Compound & Space group & Case & Functional & Remark & Result \\
\hline
β-ZrF4 (-111) facet & - & reaction Zr* + 4 F* + 4 C2H6(g) → Zr vacancy + Zr(C2H5)4(g) + 4 HF(g) at a top Zr atom (originally bonded to 6 F), surface area of 1.80 nm² per cell & rev-vdW-DF2//r²SCAN+rVV10 & r2SCAN+rVV10 missed its lab check on which materials etch & overall reaction energy, normalised to the number of atoms removed 12.11 eV \\
a free-standing (101) film of 6 cation layers cut from tetragonal (P42/nmc) ZrO2 & - & indexed on a 3.6 × 3.6 × 5.2 Å cell, bare, doped with 2 Nd for Zr and 1 O vacancy per 45 Å² cell, dopants in the second cation layer & one-shot HSE06 on r²SCAN+rVV10 orbitals and geometries & not checked against measurements; the k-mesh can miss a band edge; 4f levels left out & depth of the valence band maximum below the vacuum level of the face near the dopants 6.69 eV; ionization energy at the surface far from the dopants 7.90 eV; electron affinity (EA) at the face closest to the dopants 1.60 eV; χ (surface far from the dopants) 2.80 eV; computed band gap E_g (counting any surface states) 5.1 eV \\
ZnInGaO4 & R3m & Br on O's site, ordered model, (1 Ga + 3 Zn)-coordinated O site, charge +1, no free-carrier scattering, 1e20 defects/cm³ & PBEsol (partly with r²SCAN force constants) + T-matrix and Boltzmann transport & the same calculation in r2SCAN missed its lab check on dopants that give free carriers; the defect's scattering is probably a little low; the real, disordered material conducts heat much less well & average phonon-defect scattering rate at 0.5 THz 0.014 ns⁻¹; average phonon-defect scattering rate at 1 THz 0.40 ns⁻¹; average phonon-defect scattering rate at 1.5 THz 6.1 ns⁻¹; average phonon-defect scattering rate at 2 THz 140 ns⁻¹; average phonon-defect scattering rate at 3 THz 65 ns⁻¹; average phonon-defect scattering rate at 4 THz 69 ns⁻¹ \\
monoclinic HfO2 & - & interstitial hydrogen paired with a native oxygen interstitial (H(i)–O(i)), spin magnetic moments of 1 and 0 μB in charge states -2 and -3, respectively, metastable in charge state -3 & DD-r²SCAN & one charge is never the lowest (negative U); the pair isn't bound at some charges & configuration coordinate displacement ΔQ for the -2/-3 transition 9.95 amu^½ Å; largest atom displacement on changing charge state, -2/-3 1.01 angstrom \\
β-Si3N4(0001) surface with 6.0 NH2 and 6.0 NH groups per nm² & - & N atom (in Cl3H3N2W; bonded to 2 H and N; accepting an H bond from N, donating an H bond to Cl) of the adsorbed product of the step N-WCl4* + N2H4 → N-WCl3(NHNH2)* + HCl (earlier: WCl5 binds at N-H and loses Cl as HCl), surface concentration Γ = 0.67 nm⁻² & r²SCAN ΔSCF on r²SCAN+rVV10 geometries & not checked against measurements; the product may have lower forms & N 1s CLS vs. the N site with 2 H and one N as bonded neighbors in gas-phase N2H4 -2.67 eV; initial-state N 1s CLS vs. N with 2 H and one N as nearest neighbors in N2H4 vapor -0.67 eV; final-state contribution to the N 1s core-level shift relative to N bonded to 2 H and N in gas-phase N2H4 -2.00 eV \\
TiRu & Pm-3m & interstitial fluorine (F(i)), ground-state configuration, F adjacent to 2 Ru and 4 Ti, F2 gas as the F reservoir & PBEsol on rescaled r²SCAN geometries & not checked against measurements & solution energy without ZPE correction 0.95 eV; solution energy E_sol with r²SCAN ZPE 0.98 eV \\
hydroxylated wurtzite ZnO(10-10), with 3.0 terminal OH, 3.0 bridging OH and 3.0 H2O per nm² & - & etch step *Zn + *OH + HBr(g) → *Zn-Br + H2O(g) (HBr turning OH into H2O), simulation cell of 1.34 nm² & r²SCAN+rVV10 & - & equilibrium length of the product's new Zn-Br bond 2.38 angstrom \\
Si(100)-(2×1), with one Cl on each dimer atom & - & one impact of a neutral 50 eV Ar atom, incident at 30° from the normal, on a line that passes 1.19 Å from Cl 1.9 Å above the top and 1.03 Å from Si 1.2 Å below the top, slab at 0 K, depths below the host's highest atom, negative above it & r²SCAN molecular dynamics & one trajectory, not a mean & instantaneous depth of the bombarding particle 0.8 fs into the trajectory -5.49 angstrom; instantaneous depth of the bombarding particle 5 fs into the trajectory -4.93 angstrom; instantaneous depth of the bombarding particle 9.2 fs into the trajectory -4.36 angstrom; instantaneous depth of the bombarding particle 13.5 fs into the trajectory -3.81 angstrom; instantaneous depth of the bombarding particle 18 fs into the trajectory -3.28 angstrom; instantaneous depth of the bombarding particle 19 fs into the trajectory -3.18 angstrom \\
amorphous mixed oxide of indium, gallium and zinc in the atomic proportions 3:2:1 & - & Ga atom (bonded to 5 O at 1.87 to 2.05 Å), pristine structure from quench run 7 & r²SCAN with semicore states & such values missed their lab check; a learned potential made the glass & NQCC C_Q for Ga-71 -16.3 MHz \\
Cl-passivated Ge(110) & - & reaction BH3(g) + Cl* → BH2* + HCl(g) (exchange with a surface group; the two bonds swap partners) at a surface Ge atom, A = 1.36 nm² per surface cell & rev-vdW-DF2//r²SCAN+rVV10 & not checked against measurements; includes the strain of a crowded layer & adsorption energy before reaction (negative if bound) -0.29 eV; reaction energy from separated reactants to separated products -0.38 eV \\
(100)-oriented Si0.5Ge0.5 (2×1 surface reconstruction, termination of 1 Cl/dimer atom) & - & one impact of a neutral 50 eV Kr atom, normal-incidence trajectory, lateral offset 0.53 Å from Cl (2.0 Å above top) and 1.22 Å from Ge (at top), T = 0 K, depths from the top host atom (positive into the slab) & r²SCAN molecular dynamics & the slab is thin for this impact; one trajectory, not a mean & instantaneous depth of the bombarding particle 0.8 fs into the trajectory -5.80 angstrom; instantaneous depth of the bombarding particle 6.7 fs into the trajectory -5.17 angstrom; instantaneous depth of the bombarding particle 12.6 fs into the trajectory -4.54 angstrom; instantaneous depth of the bombarding particle 18.6 fs into the trajectory -3.91 angstrom; instantaneous depth of the bombarding particle 25.3 fs into the trajectory -3.29 angstrom; instantaneous depth of the bombarding particle 26.4 fs into the trajectory -3.20 angstrom \\
Al3O3N glass & - & reaction Al-O + NH3 → Al-NH2 + H-O of one molecule with one Al-O bond, one representative 1.86 Å bond, attacked Al coordinated by 5 O and 1 N, leaving O by 3 Al at 129° and 140° to that bond & PBE0-D3(BJ) on r²SCAN+rVV10 geometries & a learned potential made the glass & computed band gap at Γ of the host cell before the molecule is added 5.35 eV; computed E_g (supercell, Γ, pre-reaction complex) 5.36 eV; computed electronic gap of the cell at k = 0 in the transition state (TS) 5.73 eV; computed Γ-point band gap of the product supercell 5.40 eV \\
O2 interstitial in amorphous In-Ga oxide with a cation ratio of In:Ga = 3:1 & - & - & DFT-r2SCAN & a learned potential made the glass; not checked against measurements, and a related check on crystals missed & standard deviation of the transition level ε(0/-2) over void-adjacent sites 0.20 eV; standard deviation of the transition level ε(0/-1) over void-adjacent sites 0.27 eV; standard deviation of the transition level ε(-1/-2) over void-adjacent sites 0.19 eV \\
the aqueous cleavage of the Si-O bond of SiF3-OSi(OSiH3)3 (a cluster model of SiO2) by water (helped by H3PO4) & - & 3 further explicit waters, etchant at 1 mol/L, associative path & LC-ωPBE-D3(BJ)/SMD//B3LYP-D4 & this method missed its lab check; a structure keeps a stray imaginary mode & Gibbs energy ΔG at 25 °C of the third intermediate (an adduct) referenced to infinitely separated reactants 24.1 kJ mol⁻¹ \\
Ga2O3 in the amorphous phase & - & O atom (neighbours Ga at 1.88 Å (which has 4 O), Ga at 1.91 Å (4 O), Ga at 2.20 Å (5 O), Ga at 2.20 Å (6 O); 3.96 Å from the defect) at an O vacancy holding one H (charge +1; as H on metal; the missing O was bonded to 3 Ga; nearest metals Ga at 1.8 Å, Ga at 2.1 Å, Ga at 2.4 Å, Ga at 3.2 Å and Ga at 3.5 Å) & HSE06 on r²SCAN geometries & such values missed their lab check; a learned potential made the glass & ¹⁷O quadrupole coupling constant (C_Q) -4.91 MHz; asymmetry parameter of the nuclear quadrupole interaction 0.33 \\
rhodium incorporated at one Al lattice site 4.0 Å beneath the Al3Ti(110) surface (Al-terminated) & - & relaxed Rh position: off-site & r²SCAN+rVV10 on rescaled rev-vdW-DF2 geometries & the same calculation in rev-vdW-DF2 missed its lab check on pure metals & Rh-for-Al substitution energy vs. solid rhodium and aluminum 0.48 eV \\